Computed values

Crystal; Symmetry; Theory; Remark; Magnetic moment [μB/atom]
rhombohedral WO₃; R-3c; r²SCAN; -; 0.00
tetragonal ZnMnGa₄S₈; P-4; r²SCAN; the magnetic order is undecided; 0.00
VWP4; Cm; r²SCAN; -; 0.10
BaThO3; R-3c; r²SCAN; -; 0.00